Computed values

Crystal & Symmetry & Functional & Remark & Formation energy [eV per atom] \\
\hline
ordered PbGe$_{0.5}$Si$_{3.5}$ & No. 160 & SOGGA & doubtful: it includes the strain energy of another functional's geometry & 0.28 \\
KNa$_2$H$_3$ & No. 71 & MACE-MPA-0 (machine-learned potential) & - & -0.23 \\
Sc2TiMnAu8 & I4/mmm & AM05 & doubtful: it includes the strain energy of another functional's geometry & -0.52 \\
Mg$_2$NiPd & No. 225 & r²SCAN & - & -0.40 \\
In6Se3S & Pm & r²SCAN & - & -0.49 \\
TiTaSb & No. 139 & r²SCAN & - & -0.39 \\
BaY$_2$S$_3$ & No. 164 & LDA & - & -2.27 \\
In$_2$AlGaO$_4$ & No. 5 & GGA-PBEsol & - & -1.61 \\
CsScS2 & R-3m & GGA-PBEsol & - & -1.77 \\
Sc$_3$MgO & No. 221 & GGA-PBEsol & - & -1.30 \\
CsKPdICl$_3$ & No. 6 & GGA-PBEsol & - & -1.37 \\
ordered Mg$_{0.2}$Hg$_{0.8}$Te & No. 160 & PET-MAD-S 1.6 (machine-learned potential) & - & -0.39 \\